DFT results

Compound	Symmetry	Case	Theory	Remark	Energy relative to the ferromagnetically initialized state [meV per Co atom]
CoCdF<sub>4</sub>	Cmmm	spins alternating (010) planes	rSCAN	doubtful: it includes the strain energy of another functional's geometry	-5.67
Co3Pd	Imm2	spins alternating (100) planes	DFT-PBE	doubtful: it includes the strain energy of another functional's geometry	265.1
Zn<sub>2</sub>Co<sub>3</sub>	R-3m	spins alternating (11-20) planes	DFT-PBEsol	doubtful: it includes the strain energy of another functional's geometry	99.25
La2Co2O3Se2	I4/mmm	no spin	DFT (LDA)	doubtful: it includes the strain energy of another functional's geometry	-182.0
antiperovskite tetracobalt nitride	-	no spin	DFT (r2SCAN)	doubtful: it includes the strain energy of another functional's geometry	510.4
Pd<sub>2</sub>Co<sub>3</sub>	I4/mmm	no spin	DFT-PBEsol	doubtful	314.0
AlCo<sub>4</sub>Ta	P-3m1	spins alternating (11-20) planes	DFT-PBE	-	15.32
fct PtCo	-	spins alternating (110) planes	DFT (r2SCAN)	doubtful: it includes the strain energy of another functional's geometry	512.6